Within scalar-relativistic ωB97M-V, an isolated system of one neutral magnesium atom and one neutral krypton atom (lowest electronic state found, spin-unrestricted) (remark: unlike r2SCAN's) is found to have a net number of unpaired electrons at 0.3 Å of 2, a net number of unpaired electrons at 0.35 Å of 2, a net number of unpaired electrons at 0.4 Å of 2, a net number of unpaired electrons at 0.45 Å of 2, a net number of unpaired electrons at 0.5 Å of 2 and a net number of unpaired electrons at 0.6 Å of 2.